Calculated properties

Calculations on a Ga atom (bonded to 4 O; 3.20 Å from the defect) at interstitial H (charge -1; as H on metal; nearest metals Zn at 1.7 Å, In at 1.9 Å, Zn at 2.6 Å, Ga at 2.8 Å and Ga at 3.0 Å) in a-InGaZnO4 (cooling rate 270 K/ps) with DFT-r2SCAN (remark: not checked against measurements; a learned potential made the glass; usually not the lowest form at this charge; without the cell's charged background, about 0.2 eV higher per unit of positive charge; with the core hole its sign may differ) yield an initial-state Ga 1s core-level shift (CLS) from the mean Ga binding energy in the defect-free film of -0.03 eV and a ΔEB(Ga 1s, initial state) with respect to the same site in the defect-free cell of -0.26 eV.
Calculations on a Ga atom (bonded to 4 O; 3.44 Å from the defect) at an O vacancy holding one H (charge -1; as H on metal; the missing O was bonded to 1 In, 1 Ga and 1 Zn; nearest metals Zn at 1.8 Å, In at 2.3 Å, Ga at 2.8 Å, Zn at 3.2 Å and Ga at 3.5 Å) in amorphous In-Ga-Zn oxide (In:Ga:Zn = 1:3:2) with DFT-r2SCAN (remark: not checked against measurements; a learned potential made the glass; metals trap two of the electrons, and in HSE06 such forms are almost never as stable as charge +1; includes a lasting rearrangement of the glass; without the cell's charged background, about 0.2 eV higher per unit of positive charge; with the core hole its sign may differ) yield an initial-state Ga 1s core-level shift (CLS) from the mean Ga binding energy in the defect-free film of 0.55 eV and a ΔEB(Ga 1s, initial state) with respect to the same site in the defect-free cell of 0.21 eV.
Calculations on a Ga atom (bonded to 5 O; 2.71 Å from the defect) at an O vacancy holding one H (charge +1; as H on metal; the missing O was bonded to 1 Ga and 3 Zn; nearest metals Zn at 1.7 Å, Zn at 1.9 Å, Zn at 2.1 Å, Ga at 2.7 Å and In at 3.5 Å) in amorphous InGaZnO_x (In/Ga/Zn molar ratio 1/2/1) with DFT-r2SCAN (remark: not checked against measurements; a learned potential made the glass; without the cell's charged background, about 0.2 eV higher per unit of positive charge; with the core hole its sign may differ) yield an initial-state Ga 1s core-level shift (CLS) from the mean Ga binding energy in the defect-free film of -0.02 eV and a ΔEB(Ga 1s, initial state) with respect to the same site in the defect-free cell of 0.55 eV.
Calculations on a Ga atom (bonded to 4 O; 3.27 Å from the defect) at interstitial H (charge -1; as a hydroxyl; nearest metals Ga at 2.3 Å, Ga at 2.5 Å, Ga at 2.6 Å, Ga at 2.9 Å and Ga at 3.2 Å) in Ga2O3 (amorphous) with DFT-r2SCAN (remark: not checked against measurements; a learned potential made the glass; metals trap two of the electrons, and in HSE06 such forms are almost never as stable as charge +1; includes a lasting rearrangement of the glass; without the cell's charged background, about 0.2 eV higher per unit of positive charge; with the core hole its sign may differ) yield an initial-state Ga 1s core-level shift (CLS) from the mean Ga binding energy in the defect-free film of 0.16 eV and a ΔEB(Ga 1s, initial state) with respect to the same site in the defect-free cell of 0.14 eV.
Calculations on a Ga atom (neighbours O at 1.78, 1.84 and 1.89 Å; H at 1.71 Å; nearest metal Zn at 2.98 Å; 1.71 Å from the defect) at an O vacancy holding one H (charge -1; as H on metal; the missing O was bonded to 1 In and 2 Ga; nearest metals Ga at 1.9 Å, In at 2.0 Å, Ga at 2.7 Å, Zn at 3.1 Å and Zn at 3.3 Å) in amorphous InGaZnO_x (In/Ga/Zn molar ratio 2/1/1) with DFT-r2SCAN (remark: not checked against measurements; a learned potential made the glass; it may ionize in a larger cell; metals trap two of the electrons, and in HSE06 such forms are almost never as stable as charge +1; without the cell's charged background, about 0.2 eV higher per unit of positive charge; with the core hole its sign may differ) yield an initial-state Ga 1s core-level shift (CLS) from the mean Ga binding energy in the defect-free film of 0.43 eV and a ΔEB(Ga 1s, initial state) with respect to the same site in the defect-free cell of 0.41 eV.
Calculations on a Ga atom (bonded to 4 O and 1 H; to 5 O without the defect; 2.00 Å from the defect) at an O vacancy holding two H (charge +2; as one H on metal and a hydroxyl; the missing O was bonded to 1 In, 1 Ga and 2 Zn; nearest metals Zn at 1.7 Å, Ga at 2.0 Å, Zn at 2.1 Å, In at 3.0 Å and Ga at 3.4 Å) in amorphous InGaZnO_x (In/Ga/Zn molar ratio 3/1/2) with DFT-r2SCAN (remark: not checked against measurements; a learned potential made the glass; includes a lasting rearrangement of the glass; without the cell's charged background, about 0.2 eV higher per unit of positive charge; with the core hole its sign may differ) yield an initial-state Ga 1s core-level shift (CLS) from the mean Ga binding energy in the defect-free film of 0.39 eV and a ΔEB(Ga 1s, initial state) with respect to the same site in the defect-free cell of 0.02 eV.
With DFT-r2SCAN, we obtain for a Ga atom (bonded to 4 O; 3.70 Å from the defect) at an O vacancy (charge +2; the missing O was bonded to 3 In and 1 Ga; nearest metals In at 2.1 Å, In at 2.5 Å, In at 2.5 Å, Ga at 2.8 Å and Ga at 3.7 Å) in amorphous In-Ga-Zn oxide (In:Ga:Zn = 3:2:1) (remark: not checked against measurements; a learned potential made the glass; without the cell's charged background, about 0.2 eV higher per unit of positive charge; with the core hole its sign may differ) an initial-state Ga 1s core-level shift (CLS) from the mean Ga binding energy in the defect-free film of -0.01 eV and a ΔEB(Ga 1s, initial state) with respect to the same site in the defect-free cell of -0.14 eV.
With DFT-r2SCAN, we obtain for a Ga atom (bonded to 5 O; 2.49 Å from the defect) at interstitial H (charge +1; as a hydroxyl; nearest metals Ga at 2.3 Å, Ga at 2.3 Å, Ga at 2.5 Å, Ga at 2.9 Å and In at 3.2 Å) in amorphous In-Ga oxide (In:Ga = 1:1) (remark: not checked against measurements; a learned potential made the glass; without the cell's charged background, about 0.2 eV higher per unit of positive charge; with the core hole its sign may differ) an initial-state Ga 1s core-level shift (CLS) from the mean Ga binding energy in the defect-free film of -0.20 eV and a ΔEB(Ga 1s, initial state) with respect to the same site in the defect-free cell of 0.12 eV.